Simulation summary

Within HSE06, substitutional Si on the C site near the SiO2/4H-SiC(1-100) interface (interface 2, depth 0.2 Å into a-SiO2, CN(O) = 1, CN(Si) = 3) (remark: one site in one model; one charge is only metastable; this method missed its lab check) is found to have a trap energy ET − EV for the -1/-2 transition, with respect to the a-SiO2 valence band of 6.36 eV and a CTL (-1/-2) depth below the a-SiO2 CBM of 1.11 eV.